PBE+U run on Gd2Ru5Ga9 [I4/mmm] finished: cell volume per atom = 16.3 Å3/atom
GGA-PBEsol run on Mn-Fe-Co compound Mn₂FeCo [P4/mmm] finished: cell volume per atom = 10.9 Å3/atom
GGA-PBEsol run on niobium vanadium oxide (NbV₃O₈) [Cmmm] finished: cell volume per atom = 10.2 Å3/atom
PBE+D3 run on In2Ga3As5 [C2], -2.4% uniaxial strain along [100] finished: cell volume per atom = 25.6 Å3/atom
PBE+D3(BJ) run on ordered W₀.₂₅Mo₀.₇₅Te₂ [Pm], +1% uniaxial strain along [010] finished: cell volume per atom = 24.5 Å3/atom
GGA-PBE run on zirconium molybdenum nitride (ZrMoN₂) [P3̄m1] finished: cell volume per atom = 11.2 Å3/atom
r²SCAN run on Cu₃VSe₂S₂ [Cmm2], -1.2% biaxial strain in the (010) plane finished: cell volume per atom = 20.3 Å3/atom
MACE-MPA-0 (machine-learned potential) run on CuInIr4O8 [F-43m], -1.2% uniaxial strain along [110] finished: cell volume per atom = 12.4 Å3/atom